Sc2TaNbN4O2 (Amm2) / r²SCAN (remark: doubtful) / hole effective mass (harmonic mean over directions) 0.596 m0
Si2SeS3 (C2) / PBE / hole effective mass (harmonic mean over directions) 1.345 m0 / G_Hill 17.61 GPa / E_Hill 42.18 GPa / highest phonon frequency at q = 0 for the cell used in the calculation 518.4 cm⁻¹ / formation energy referenced to the I-42d phases of SiS2 and SiSe2 4.972 meV atom⁻¹ / VRH Poisson's ratio 0.197
Mg4SeSTe2 (Pm) / PBEsol (remark: doubtful) / hole effective mass (harmonic mean over directions) 0.498 m0
Hf4TiS10 (C2/m) / PBE+D3(BJ) / hole effective mass (harmonic mean over directions) 0.592 m0
AlHfZrNbO8 (I-4) / PBEsol (remark: doubtful) / hole effective mass (harmonic mean over directions) 1.949 m0
YNbO4 (P2/c) / r²SCAN / hole effective mass (harmonic mean over directions) 1.777 m0
Al3As2P (I-4m2) / LDA / hole effective mass (harmonic mean over directions) 0.292 m0 / highest phonon frequency at q = 0 for the cell used in the calculation 433.8 cm⁻¹
YScInGaN4 (P2/m) / PBEsol (remark: doubtful) / hole effective mass (harmonic mean over directions) 0.658 m0
rhombohedral MoS2, 2D sheet, 1-layer / PBEsol / hole effective mass (harmonic mean over directions) 0.576 m0
MgCdZnO3 (P3m1) / PBE (remark: doubtful) / hole effective mass (harmonic mean over directions) 0.561 m0
Ba2SeS3 (P1) / MS2 / hole effective mass (harmonic mean over directions) 1.336 m0
SnPtS2Se2 (P2/m) / r2SCAN+D3(BJ) / hole effective mass (harmonic mean over directions) 0.535 m0
β-GaS (P6_3/mmc), 2D sheet, 2 monolayers / LDA / hole effective mass (harmonic mean over directions) 3.358 m0
HfZrGe2O8 (I-4) / PBE (remark: doubtful) / hole effective mass (harmonic mean over directions) 1.471 m0
ScIn2Al3Mg3O12 (Cm) / LDA (remark: doubtful) / hole effective mass (harmonic mean over directions) 2.257 m0
BiPTa2O4S4 (Cm), 2D sheet, 1-layer / PBE+D3(BJ) / hole effective mass (harmonic mean over directions) 2.534 m0
hexagonal MoTe2 / PBE (remark: doubtful) / hole effective mass (harmonic mean over directions) 1.500 m0
Pb2SnGeCl8 (Pm) / PBEsol / hole effective mass (harmonic mean over directions) 2.333 m0
Al4MgZnO8 (F-43m) / PBE (remark: doubtful) / hole effective mass (harmonic mean over directions) 1.066 m0
SnGeSe4, 2D sheet / SCAN / hole effective mass (harmonic mean over directions) 0.329 m0
cubic perovskite BiAlO3 (Pm-3m) / r²SCAN (remark: doubtful) / hole effective mass (harmonic mean over directions) 1.209 m0
CsSrCl3 (Cmcm) / PBE+D3 / hole effective mass (harmonic mean over directions) 1.619 m0
K3NaGa6 (I4mm) / LDA / hole effective mass (harmonic mean over directions) 0.535 m0 / highest phonon frequency at q = 0 for the cell used in the calculation 296.8 cm⁻¹
HgZnS2 (P3m1) / PBEsol / hole effective mass (harmonic mean over directions) 0.171 m0 / G_Hill 22.30 GPa / E_Hill 60.16 GPa / elastic stiffness coefficient c11 90.60 GPa / elastic stiffness coefficient c12 50.19 GPa
Sc3In3AlGaN8 (Cm) / PBE / hole effective mass (harmonic mean over directions) 0.620 m0
TlAlBr4 (C2/m), 2D sheet, 2 monolayers / rev-vdW-DF2 / hole effective mass (harmonic mean over directions) 0.720 m0
Cs2SnClI5 (I4mm) / PBE (remark: doubtful: the gap is so narrow that the bands may be inverted) / hole effective mass (harmonic mean over directions) 0.980 m0
SrPbHf2Si6O18 (P312) / r²SCAN / hole effective mass (harmonic mean over directions) 1.940 m0 / formation energy referenced to the P-6c2 phases of PbHfSi3O9 and SrHfSi3O9 -0.108 meV atom⁻¹
α-Ge3N4 / PBE (remark: doubtful) / hole effective mass (harmonic mean over directions) 1.374 m0
In2SeS (R3m) / r2SCAN+rVV10 / hole effective mass (harmonic mean over directions) 0.238 m0
Zn3GaAlN4 (Cc) / PBEsol / hole effective mass (harmonic mean over directions) 1.029 m0
Sn2BiSb3Te8 (Pm), 2D sheet, 2 monolayers / LDA / hole effective mass (harmonic mean over directions) 0.255 m0